Calculated properties

Bi2In2Se5 (P-3m1) by r²SCAN+rVV10 => ΔE_f -0.5 eV atom⁻¹
AgP3Se6 (C2) by r²SCAN+rVV10 => ΔE_f -0.1 eV atom⁻¹
NaCoZr2F11 (C2/m) by r²SCAN+U => ΔE_f -3.6 eV atom⁻¹
CoGeF6 (R-3) by r²SCAN+U => ΔE_f -2.6 eV atom⁻¹
Rb2PdSe2 (Immm) by r²SCAN+rVV10 => ΔE_f -1.0 eV atom⁻¹
delafossite CoPdO2 (R-3m) by r2SCAN => ΔE_f -1.1 eV atom⁻¹
Ru2O2F3 (C2/c) by r2SCAN => ΔE_f -1.6 eV atom⁻¹
SrMgP2O7 (P2_1/c) by r2SCAN => ΔE_f -2.9 eV atom⁻¹